DFT results

Crystal & Symmetry & System & Functional & Remark & Result \\
\hline
(100)-oriented Sc$_3$SeS$_2$ surface & Immm & 5.5 Å thick & HSE06 & - & N(E) within ~0.2 eV of E$_F$ 0.445 states/eV per atom \\
monoclinic fergusonite LuNbO$_4$ & - & - & LDA & - & calculated largest E$_g$ near the Fermi energy 3.598 eV; calculated occupied-unoccupied gap 3.598 eV \\
Cd4Zn3S5Te2 & R3m & neutral S vacancy (site 3 of 5), 42-atom cell, from the pure elements & PET-OMat-S (machine-learned potential) & - & E$_f$ 2.5 eV \\
Ti$_2$C & I4$_1$/amd & Cu$_{Ti}$ defect, 1/16 substitution & HISS & - & N(E) within ~0.4 eV of E$_F$ 0.423 states/eV per atom \\
PbZnSeTe & P3m1 & sheet, 1L nanosheet & rVV10 & - & formation energy -0.2 eV per atom \\
(101)-oriented ZrAuGe$_2$ surface & P4/nmm & 14.4 Å thick & SOGGA & - & calculated band gap 0.0 eV \\
V$_5$CrPd$_2$ & P-4m2 & - & r²SCAN & doubtful: the cells may be in different spin or electronic states, so their differences needn't come from the stated change & volume per atom 14 Å3/atom \\
(101)-oriented SrNi$_4$Sn$_2$ surface & I4/mcm & 8.2 Å thick & r²SCAN & - & electron work function 3.7 eV \\
ordered Sr$_{0.5}$Ca$_{0.5}$S$_{0.5}$Se$_{0.5}$ & R3m & neutral V$_{S}$ defect, 28-atom simulation cell & HSE06 & - & calculated largest E$_g$ near the Fermi energy 2.112 eV; calculated occupied-unoccupied gap 0.754 eV \\
WIr & - & (110) film, film thickness ~8 Å, {100}-oriented with respect to the parent cubic axes, Pt in place of the outermost Ir & r²SCAN & - & N(E) within ~0.2 eV of E$_F$ 0.592 states/eV per atom \\
Ca$_2$PtPd$_3$Al$_4$ & P-4m2 & - & HSE12s & - & N(E) within ~0.4 eV of E$_F$ 0.383 states/eV per atom \\
Bi3ScO6 & R-3 & - & r²SCAN & - & density 7.950 g cm⁻³; avg. NN distance r$_{NN}$ 2.133 Å; unit cell dimension a 10.20 Å; unit-cell parameter c 10.69 Å; average distance d$_{avg}$ from Bi to the 6 nearest atoms 2.438 Å \\